Simulation summary

a-Si$_{3}$N$_{4}$ with an areal density of 4.3 per nm² for NH$_{2}$ and 4.3 per nm² for NH, reaction N-H* + GeH4 → N-GeH3* + H2, 1.16 nm² cell, gas at 10 Pa
functional: transition-state theory on optB88-vdW//r2SCAN+rVV10
remark: not checked against measurements; its edge-sharing tetrahedra may be unusually reactive; one patch of a glass that a learned potential made; the slab has a lower form
log10 of the rate constant of desorption of the gaseous product in s⁻¹ (250 °C): 12.8

model SiOCH: methylated a-SiO$_{2}$, 2.8 Si-CH$_{3}$ nm⁻², 1.4 OH nm⁻², reaction O-H* + SiMe2(tBu)(NMe2) → O-SiMe2(tBu)* + HNMe2 (SiMe2(tBu)(NMe2) = (tert-butyl)(dimethylamino)dimethylsilane), 1.45 nm² cell, gas at 10 Pa
functional: transition-state theory on ωB97M-V//r2SCAN+rVV10
remark: not checked against measurements; one patch of a glass that a learned potential made; the slab may have a lower form
log10 of the rate constant of desorption of the gaseous product in s⁻¹ (250 °C): 12.9

a-Al$_{2}$O$_{3}$ (7.2 OH/nm²), reaction C2H2N3* + H2 → triazole + H* at a full inhibitor layer of 1,2,4-triazole (bound by triazole + OH* → C2H2N3* + H2O; 2.7 per nm²), 1.11 nm² cell, gas at 10 Pa
functional: transition-state theory on r2SCAN+rVV10
remark: this method missed its lab check on layers' densities and losses; one patch of a glass that a learned potential made; the slab has a lower form
log10 of the rate constant of desorption of the gaseous product in s⁻¹ (250 °C): 9.5
log10 of the reaction probability per collision (250 °C): -28.2

a-TiO$_{2}$ (4.1 OH/nm²), reaction Ru(tmm)(CO)3 → Ru(tmm)(CO)2* + CO (Ru(tmm)(CO)3 = tricarbonyl(trimethylenemethane)ruthenium) at a full inhibitor layer of acetic acid (bound by AcOH + OH* → C2H3O2* + H2O; 4.1 per nm²), 1.46 nm² cell, gas at 10 Pa
functional: transition-state theory on ωB97M-V//r2SCAN+rVV10
remark: not checked against measurements; one patch of a glass that a learned potential made; with estimated vibrations
log10 of the rate constant of desorption of the gaseous product in s⁻¹ (250 °C): 12.9

a-HfO$_{2}$ (6.7 OH/nm²), reaction O-H* + Ru(EtCp)2 → O-Ru(EtCp)* + EtCpH (Ru(EtCp)2 = bis(ethylcyclopentadienyl)ruthenium) at a full inhibitor layer of butylphosphonic acid (bound by BuPO3H2 + OH* → PC4H10O3* + H2O; 3.3 per nm²), less one molecule per cell,, 1.19 nm² cell, gas at 10 Pa
functional: transition-state theory on optB88-vdW//r2SCAN+rVV10
remark: not checked against measurements; one patch of a glass that a learned potential made; with estimated vibrations
log10 of the rate constant of desorption of the gaseous product in s⁻¹ (250 °C): 12.4